r2SCAN+D3(BJ) predicts that LuH2Cl in No. 166 (with the lattice vectors of LuH2Br) has a calculated E_gap of 2.0 eV.